Calculated properties

HfMo3C2N2 (space group C2/m); PET-OMat-S (machine-learned potential) (remark: without LO-TO splitting); top zone-centre optical mode: 646 1/cm
C4H3N3 (space group Pc), at 1.5 GPa; rVV10 (remark: without LO-TO splitting); top zone-centre optical mode: 3200 1/cm
Cs2MgSi (space group Cmcm); GGA-PBEsol (remark: without LO-TO splitting); top zone-centre optical mode: 372 1/cm
Zn5NiSe8 (space group F-43m); MACE-MPA-0 (machine-learned potential) (remark: without LO-TO splitting); top zone-centre optical mode: 220 1/cm
Cs2HfF4I2 (space group I4/mmm); PET-MAD-S 1.6 (machine-learned potential) (remark: without LO-TO splitting); top zone-centre optical mode: 583 1/cm
LiNbRuSi (space group F-43m); DFT-LDA (remark: without LO-TO splitting); top zone-centre optical mode: 475 1/cm
BeSiP2 (space group Amm2); GGA-PBEsol (remark: without LO-TO splitting); top zone-centre optical mode: 652 1/cm
TiCu6Al (space group Pmm2); PET-OMat-S (machine-learned potential) (remark: without LO-TO splitting); top zone-centre optical mode: 284 1/cm
NdSBr (space group P4/nmm); SevenNet-0 (machine-learned potential) (remark: without LO-TO splitting); top zone-centre optical mode: 281 1/cm
C26H26Br2N2O3 (space group P-1); r²SCAN+D3(BJ) (remark: without LO-TO splitting); top zone-centre optical mode: 3270 1/cm
Lu2CN2O2 (space group P-3m1); GGA-PBEsol (remark: without LO-TO splitting); top zone-centre optical mode: 2118 1/cm
Cs4TiVF10 (space group C2/m); MACE-MPA-0 (machine-learned potential) (remark: without LO-TO splitting); top zone-centre optical mode: 451 1/cm
Ti6RuPd (space group Pm-3); GGA-PBEsol (remark: without LO-TO splitting); top zone-centre optical mode: 303 1/cm
MgV4Co5 (space group P4/mmm); SevenNet-0 (machine-learned potential) (remark: without LO-TO splitting); top zone-centre optical mode: 297 1/cm
C5H8BrIN2OTe (space group P-1); HSE06+D3(BJ) (remark: without LO-TO splitting); top zone-centre optical mode: 3433 1/cm
V5Ta (space group P-62m); SevenNet-0 (machine-learned potential) (remark: without LO-TO splitting); top zone-centre optical mode: 188 1/cm
NaLiNb2S4 (space group P-3m1); r²SCAN+D3(BJ) (remark: without LO-TO splitting); top zone-centre optical mode: 443 1/cm
CoAgAl2 (space group Fm-3m); GGA-PBEsol (remark: without LO-TO splitting); top zone-centre optical mode: 292 1/cm
AgIn6Sn (space group P4/mmm); PET-MAD-S 1.6 (machine-learned potential) (remark: doubtful: it relaxed to a cell whose proportions differ from the given one's by over 8%; without LO-TO splitting); top zone-centre optical mode: 123 1/cm
ScCdGa (space group P-6m2); MACE-MPA-0 (machine-learned potential) (remark: without LO-TO splitting); top zone-centre optical mode: 204 1/cm
α-Mg2V2O7 (space group P21/c), -2% uniaxial strain along [010]; HSE (remark: without LO-TO splitting); top zone-centre optical mode: 1041 1/cm
Mg8Al (space group I4/mmm); PET-OMat-S (machine-learned potential) (remark: without LO-TO splitting); top zone-centre optical mode: 242 1/cm
MoPt3Ni (space group C2/c); PET-OMat-S (machine-learned potential) (remark: without LO-TO splitting); top zone-centre optical mode: 209 1/cm
SrHOBr (space group P63mc); MACE-MPA-0 (machine-learned potential) (remark: without LO-TO splitting); top zone-centre optical mode: 3600 1/cm